Calculated properties

Formula & Symmetry & System & Theory & Remark & Result \\
\hline
Ba6Ge5N2 & Pmmn & (011) surface, ending in half a plane of Ba over Ge & r2SCAN & - & surface energy per unit area 0.73 J/m^2 \\
InGaZnO4 & P2/m & Ga-on-Zn antisite defect neighboring a missing In atom (Ga_Zn–v_In), ordered alloy phase & r2SCAN & Ga_Zn–v_In can rearrange into a lower defect & energy of the lowest-lying structure found with net charge -2 and pair distance 4.85 Å, referenced to the closest pair 0.18 eV; energy of the lowest-lying structure found with net charge -2 and pair distance 4.86 Å, referenced to the closest pair 0.16 eV \\
Ga7BN8 & Cm & Mg substitutional on Ga (Mg_Ga), 4b site (0.34, 0.24, 0.17), under growth conditions most favorable to the defect & r2SCAN with HSE06 band edges & - & formation energy E_f of the defect with charge -1 for a Fermi level at the top of the valence band 2.25 eV \\
β-Si3N4 & - & Al substitutional on Si neighboring an interstitial O atom (Al_Si–O_i) & HSE06 & the host may rearrange around Al_Si–O_i(-3) & metastable (2−/3−) level relative to the valence band maximum 2.65 eV; metastable (2−/3−) level's depth below the conduction band minimum 3.12 eV \\
BiScO3 & C2/m & (010) surface, ending in BiScO3 over BiScO3 & r2SCAN & - & energy of filled surface states above the top of the valence band 0.17 eV; half the trace of the surface stress tensor (tensile positive) -0.3 N/m \\
AgCuCdSiTe4 & I-4 & missing Cu atom (v_Cu), in the growth environment that most promotes this defect & r2SCAN+rVV10 with HSE06 band edges & - & formation energy E_f of the defect with charge 0 for a Fermi level at the top of the valence band 0.33 eV; formation energy E_f of the defect with charge -1 for a Fermi level at the top of the valence band 0.37 eV \\
CuPt-ordered InGaP2 & R3m & (01-18) surface, ending in P over InGaP, from the bulk band edges & r2SCAN & - & ionization potential (IP) 5.38 eV \\
BiInSe3 & R3m & missing Se atom (v_Se), Wyckoff site 3a, x = 0, y = 0, z = 0.82 & r2SCAN+rVV10 with HSE06 band edges & further charges may be stable & (2+/0) level relative to the valence band maximum 0.86 eV; (2+/0) level's depth below the conduction band minimum 0.36 eV \\